Computed values

Within vdW-DF3-opt1, Cs2PdTe2 (Pbam) is found to have an average electron effective mass of 0.59 mₑ.
Within r²SCAN, Cu4ZrSnS6 (Cm) (remark: doubtful: the gap is so narrow that the bands may be inverted) is found to have an average electron effective mass of 0.29 mₑ.
Tl2PtCl5Br (I4mm) was studied in r2SCAN+rVV10, where its average electron effective mass equals 0.56 mₑ.
Cs4Li4SeS3 (Cm) was studied in PBEsol (remark: doubtful: it relaxed to a cell whose proportions differ from the given one's by over 8%), where its average electron effective mass equals 0.35 mₑ.
Within PBEsol, CaYAsS (R3m) (remark: doubtful: the gap is so narrow that the bands may be inverted) is found to have an average electron effective mass of 0.26 mₑ.
Within r2SCAN+D3(BJ), Bi2SSeI2 (Pm) is found to have an average electron effective mass of 0.28 mₑ.
Within r²SCAN, InScAl2O6 (Cm) is found to have an average electron effective mass of 0.46 mₑ.
Within PBEsol, MgCuP (F-43m) is found to have an average electron effective mass of 0.10 mₑ.
Within r2SCAN+rVV10, Ge2SeTe (Pmc21) is found to have an average electron effective mass of 0.22 mₑ.
Within r²SCAN, Pb2InGa3O8 (R-3m) is found to have an average electron effective mass of 0.87 mₑ.
BeMg2TeSeS (Cm) was studied in PBEsol, where its average electron effective mass equals 0.24 mₑ.
A free-standing 2D crystal of alpha-MgCl2 (R-3m) (2 layers thick) was studied in LDA, where its average electron effective mass equals 0.36 mₑ.
Na2CdSTe (P3m1) was studied in WC, where its average electron effective mass equals 0.12 mₑ.
Within SCAN+rVV10, Hf4TeSe3H4I4 (R3m) is found to have an average electron effective mass of 0.62 mₑ.
Within SCAN+rVV10, LiAl5S4Se4 (P-42m) is found to have an average electron effective mass of 0.47 mₑ.
Within HLE17, Rb3RhClF5 (Cm) (remark: doubtful) is found to have an average electron effective mass of 7.06 mₑ.